Calculations on Ta₂NbN₃ (tantalum niobium nitride) (space group P6̄) with MACE-MPA-0 (machine-learned potential) yield a VRH shear modulus G of 99.40 GPa, a polycrystalline Young's modulus (Hill) of 273.2 GPa, a C11 of 485.8 GPa, a C12 of 319.5 GPa, a C13 of 266.4 GPa and a C33 of 581.7 GPa.